Computed values

interface model of orthorhombic Hf0.5Zr0.5O2(100) on a-Al2O3, model's 24 Zr atoms bonded to seven O in the orthorhombic Hf0.5Zr0.5O2 in a stack
functional: PBEsol on HSE06 geometries
remark: atoms' shifts narrowly missed their lab check; one small model of the interface; the alloy is an ordered stand-in
mean initial-state Zr 3d binding-energy shift (relative to the mean line inside the orthorhombic Hf0.5Zr0.5O2): -0.05 eV
lowest initial-state Zr 3d binding-energy shift (relative to the mean line inside the orthorhombic Hf0.5Zr0.5O2): -0.55 eV
highest initial-state Zr 3d binding-energy shift (relative to the mean line inside the orthorhombic Hf0.5Zr0.5O2): 0.26 eV

interface model of orthorhombic Hf0.5Zr0.5O2(100) on a-SiO2, model's 24 Zr atoms bonded to seven O in the orthorhombic Hf0.5Zr0.5O2 in a stack
functional: PBEsol on HSE06 geometries
remark: atoms' shifts narrowly missed their lab check; one small model of the interface; the alloy is an ordered stand-in
mean initial-state Zr 3d binding-energy shift (relative to the mean line inside the orthorhombic Hf0.5Zr0.5O2): -0.06 eV
lowest initial-state Zr 3d binding-energy shift (relative to the mean line inside the orthorhombic Hf0.5Zr0.5O2): -0.74 eV
highest initial-state Zr 3d binding-energy shift (relative to the mean line inside the orthorhombic Hf0.5Zr0.5O2): 0.17 eV

TiN(001)/m-ZrO2(010)/TiN(001) stack, model's 33 Zr atoms bonded to seven O in the monoclinic ZrO2(010) in a stack
functional: PBEsol on r2SCAN geometries
remark: atoms' shifts narrowly missed their lab check; one small model of the interface; the stack has a lower, rebuilt form; the stack's own moments are left out; the shift's zero is unsure by a few tenths of an eV
mean Zr 3d core-electron binding energy (CEBE) shift in the initial-state picture, relative to the mean CEBE 3–5.5 Å from the metal in monoclinic ZrO2(010): 0.11 eV
lowest Zr 3d binding-energy shift in the initial-state approximation, with respect to the average for atoms 3–5.5 Å from the metal in monoclinic ZrO2(010): -0.36 eV
maximum Zr 3d BE shift without core-hole screening, w.r.t. the mean for the region of m-ZrO2(010) lying 3 to 5.5 Å from the metal: 0.41 eV

amorphous ZrO2 on an amorphous SiO2 substrate, model's 16 Zr atoms bonded to seven O in the amorphous ZrO2 in a stack
functional: PBEsol on HSE06 geometries
remark: atoms' shifts narrowly missed their lab check; one small model of the interface
mean Zr 3d chemical shift (initial state) from the average binding energy in the bulk-like region of the amorphous ZrO2: 0.03 eV
minimum initial-state Zr 3d core-level shift relative to the mean line inside the amorphous ZrO2: -0.41 eV
maximum initial-state Zr 3d binding energy minus the corresponding average inside the amorphous ZrO2: 0.58 eV